First-principles data

According to r²SCAN, HfTi₂Ni₃PdAs₄ [Pm] has an elastic stiffness constant C46 of -1.0 GPa.